DFT results

| compound | system | functional | remark | thermodynamically stable charge state for all Fermi levels in the gap of amorphous InGaZn₄O₇ [e] |
|---|---|---|---|---|
| tantalum on the hafnium site near the interface of a-HfO₂ on a-InGaZn₄O₇ | z = 0.8 Å into a-HfO₂ (z = 0 at interface 1), bonding neighbors: 5 O | r²SCAN | one site in one model; shallow levels aren't counted; includes a wider rearrangement of the stack | 1 |
| silicon on the aluminum site near the interface of a-Al₂O₃ on a-InGaZn₄O₇ | z = 2.0 Å into a-Al₂O₃ (z = 0 at interface 1), bonding neighbors: 4 O | TASK | one site in one model; shallow levels aren't counted | 1 |